monoclinic ZrO2 [P21/c], Nb on Zr's site next to Sr on Zr's site, charge -1, atom: Sr with 7 O at 2.28 to 2.45 Å, part of the defect by r2SCAN ΔSCF (remark: such values missed their lab check, which had only other elements) -> Sr 3d core-level shift with respect to Sr_Zr in the -2 charge state 0.27 eV, initial-state contribution to the Sr 3d core-level shift relative to substitutional Sr on the Zr site in charge state -2 0.27 eV, Sr 3d XPS shift due to final-state effects (referenced to strontium substituting for zirconium in the -2 charge state) 0.00 eV